Within r2SCAN meta-GGA, an O atom (bonded to 1 In, 1 Ga and 1 Zn; 3.56 Å from the defect) at an O vacancy (charge +2; the missing O was bonded to 1 In and 3 Zn; nearest metals In at 2.2 Å, Zn at 2.3 Å, Zn at 2.4 Å, Zn at 2.5 Å and Ga at 3.6 Å) in low-density a-InGaZnO₄ (ρ = 5.24 g/cm³) (remark: such values missed their lab check; a learned potential made the glass; includes a lasting rearrangement of the glass) is found to have a ¹⁷O quadrupolar coupling constant C_Q of 4.85 MHz and an EFG asymmetry parameter η of 0.51.